tetragonal Fe2Ge3 in P-4c2, V_Fe (q = 0) (site 2 of 3), 40-atom cell, Ge-rich / GGA-PBEsol / formation energy: 1.24 eV
ZrS in P4/nmm, (100) surface, 5.4 Å film / HSE03 / computed band gap: 0.00 eV; vs measured: bulk ZrS (NaCl type, Fm-3m): band gap = 0 eV (a metal, no gap)
orthorhombic TaNb2 in Cmmm, (010) facet, 13.9 Å film / r2SCAN+SOC / surface energy: 2.45 J/m²
trigonal Hf2Ni3CuAl2 in P3m1, Ni_i (q = 0), 32-atom cell / HLE17 / density of states within about 0.4 eV of the Fermi level: 0.656 states/eV per atom
cubic Rh2NiSn in Fm-3m, (110) facet, 4.3 Å film / r²SCAN (remark: doubtful) / work function: 4.59 eV
orthorhombic MoRuAl4 in Cmmm, (010) facet, 4.2 Å film / r²SCAN (remark: doubtful) / work function: 3.50 eV
rhombohedral Cs3K2AuAs2 in R-3m, (11-20) facet, 8.9 Å film / GGA-PBEsol / electron affinity: 2.15 eV
InRhBr6 in C2, sheet, 2 layers / r2SCAN+D3(BJ) / cleavage energy: 0.21 J/m²